B1 YP (at the r2SCAN equilibrium geometry) was studied in PBEsol + Boltzmann transport with a constant mean free path (remark: the same calculation in r2SCAN missed its lab check), where its ordinary weak-field Hall coefficient at 295 K (negative if electron-like) equals -8.74 ×10⁻¹⁰ m³/C.